Computed values

| crystal | symmetry | system | functional | volume [Å³ per atom] |
|---|---|---|---|---|
| C2Cl4 | P21/c | pressure: 2 GPa | r2SCAN+D3(BJ) | 19.2 |
| Tl2LiGaF6 | Fm-3m | - | PET-MAD-S 1.6 (machine-learned potential) | 13.7 |
| W2TiMoS8 | P3m1 | +0.8% isotropic strain within the (0001) plane | rev-vdW-DF2 | 18.5 |
| Pb7Se3Te4 | R-3m | -1.6% [0001] uniaxial strain | PBEsol | 31.0 |
| ordered Li2Sn0.5Si0.5S3 | P1 | +1.5% [100] uniaxial strain | r²SCAN | 20.9 |
| Al7As4Sb3 | R3 | +2.4% [0001] uniaxial strain | MACE-MPA-0 (machine-learned potential) | 26.1 |
| Pb3SnHf2O9 | P4/mmm | pressure: 1.5 GPa | CHGNet 0.3.0 (machine-learned potential) | 14.1 |
| Ti2PdNiSi4 | Pm | - | BEEF-vdW | 13.9 |